With GGA-PBEsol, we obtain for a TaHf2Sc2Si3(011) slab (space group Cmcm, no. 63) an E_vac − EF of 3.80 eV.
With r²SCAN, we obtain for an Au2PtBa2(010) slab (space group Cmcm, no. 63) an E_vac − EF of 1.69 eV.
Calculations on a ThSc2RbTe2(001) slab (space group P4/mmm, no. 123) with r²SCAN yield an E_vac − EF of 2.13 eV.
Calculations on the (114) surface of Ni8Al2P (space group I4/mmm) (no spin) with r²SCAN yield an E_vac − EF of 4.86 eV.
Calculations on a ReSm6O12(0001) slab (space group R-3, no. 148) with r²SCAN yield an E_vac − EF of 3.63 eV.
Calculations on the (013) surface of B5CN4 (space group Pmma) with GGA-PBEsol yield an E_vac − EF of 4.34 eV.
Calculations on the (0001) surface of Sr3Ca2Pb3 (space group P63/mcm) with r²SCAN yield an E_vac − EF of 2.80 eV.
Calculations on an Ag5Ba6(121) slab (space group Immm, no. 71) with r²SCAN yield an E_vac − EF of 2.32 eV.
With r²SCAN, we obtain for a Rh2DyB2(001) slab (space group I4/mmm, no. 139) (alternative termination) an E_vac − EF of 1.66 eV.
Calculations on a Ti3GeN2(10-10) slab (space group P6_3/mmc, no. 194) with r²SCAN yield an E_vac − EF of 3.30 eV.
With r²SCAN, we obtain for a CuLiSi2B12(110) slab (space group C2/m, no. 12) an E_vac − EF of 4.59 eV.
Calculations on an Al12K3O4N10(001) slab (space group I-42m, no. 121) with r2SCAN+rVV10 yield an E_vac − EF of 2.38 eV.
Calculations on a Ni6GeB2(100) slab (space group Immm, no. 71) (spin-unpolarized) with r²SCAN yield an E_vac − EF of 4.50 eV.
Calculations on an Al2Ru(110) slab (space group I4/mmm, no. 139) with r²SCAN yield an E_vac − EF of 4.43 eV.
With r²SCAN, we obtain for the (010) surface of CoCu2In3 (space group Cmmm) an E_vac − EF of 4.33 eV.
With r²SCAN, we obtain for the (001) surface of CsSrRu4As4 (space group P4/mmm) an E_vac − EF of 0.82 eV.